Simulation summary

monoclinic ScBP2 in C2/m | PBE | calculated density: 3.312 g/cm³ | mean NN distance: 2.082 Å | lattice constant a: 10.64 Å | unit-cell parameter b: 3.225 Å | lattice parameter c: 7.474 Å | ∠(a, c) of the conventional cell: 113.0 degrees
TiNbRu2 in P4/mmm, +1.2% shear strain between [110] and [001] | PET-OMat-S (machine-learned potential) | energy relative to the unstrained structure: 0.566 meV per atom | shear stress component: 0.995 GPa
Sb2SSeI2, 2D form, -1.5% equibiaxial in-plane strain | PBEsol+D3(BJ) | IP: 5.8 eV
tetragonal ordered InP0.8As0.2 in I-4 | GFN1-xTB (tight binding) | single-crystal elastic constant C44: 30.38 GPa
trigonal MgPb2Se2Te in P-3m1, +0.8% strain applied along the [0001] axis | PET-MAD-S 1.6 (machine-learned potential) (remark: without LO-TO splitting) | highest optical phonon frequency at Γ: 219 cm^-1
orthorhombic ordered Sn0.5Ge0.5 in I212121, biaxially strained by -1.6% in the (001) plane | PBEsol | lattice constant a: 6.008 Å | unit-cell parameter b: 6.012 Å | lattice parameter c: 12.39 Å | calculated density: 5.680 g/cm³ | mean NN distance: 2.562 Å | shortest Sn–neighbor distance in the first coordination shell: 2.617 Å
rhombohedral Ge2ZrSnO6 in R3m | PBEsol | V/N: 14 Å³ per atom
orthorhombic Bi2TiS6 in Fdd2 | PBE | V/N: 36 Å³ per atom
orthorhombic ordered Hf0.25Zr0.25Ti0.5O2 in C222, +1.5% strain applied along the [010] axis | r2SCAN (remark: doubtful) | hole effective mass (harmonic mean over directions): 2.944 m₀
rhombohedral PtCo3GeSi3 in R3, biaxially strained by -2.4% in the (0001) plane | RPBE | N(E) within ~0.2 eV of EF: 0.449 states/eV per atom
tetragonal TaTiO4 in I-4m2 | r2SCAN | magnetization M: 0.1 μ_B/atom
ordered W0.5Mo0.5Se2, 2D form, uniaxially strained in-plane by +2.25%, normal to a shortest lattice vector | GFN1-xTB (tight binding) (remark: without LO-TO splitting) | highest optical phonon frequency at Γ: 305 cm^-1
orthorhombic ordered In0.5Al0.5As0.5Sb0.5 in Pmm2, +3.6% strain applied along the [001] axis | PBE+D3(BJ) | lowest ω_opt(Γ) (< 0 if imaginary): 53.79 cm^-1
GeSi9 in Cm, at 3 GPa | PBEsol | hole effective mass (harmonic mean over directions): 0.212 m₀
MoNbCN in R3m | PBE | lattice constant a: 3.136 Å | lattice parameter c: 15.34 Å | calculated density: 8.195 g/cm³ | mean NN distance: 2.145 Å | shortest Nb–neighbor distance in the first coordination shell: 2.197 Å | longest Nb–neighbour distance in the first coordination sphere: 2.212 Å
InGaAl2Se6 in R3, -1% uniaxial strain along [11-20] | GW (G₀W₀@PBEsol) (remark: doubtful: the step to a band edge, which was taken from another method's bands, may not hold here) | calculated lowest direct band-gap energy E_dir: 0.989 eV
tetragonal Fe2CdO4 in I41/amd, biaxially strained by +2% in the (001) plane | HSE06 | magnetization M: 0.0 μ_B/atom
Li2PbSn in P4/mmm | PBE | V/N: 22 Å³ per atom
trigonal BiSnCuCo in P3m1 | PET-OMat-S (machine-learned potential) | V/N: 19 Å³ per atom
orthorhombic Al8NiTiPt2Co4 in Imm2 | optB88-vdW | N(E) within ~0.4 eV of EF: 0.542 states/eV per atom
orthorhombic ordered GaP0.75As0.25 in Amm2 | r2SCAN (remark: without LO-TO splitting) | highest optical phonon frequency at Γ: 363 cm^-1
rhombohedral Y2O3 in R-3c, biaxially strained by -1.5% in the (0001) plane | GLLB-SC (remark: doubtful) | hole effective mass (harmonic mean over directions): 1.860 m₀
Ga4TeSeS2, sheet, +1% biaxial strain in its plane | r2SCAN | effective mass of electrons: 0.21 m₀
ordered TiTe1.5S0.5, 2D form, -1.5% equibiaxial in-plane strain | PBEsol (remark: doubtful) | work function φ: 5.0 eV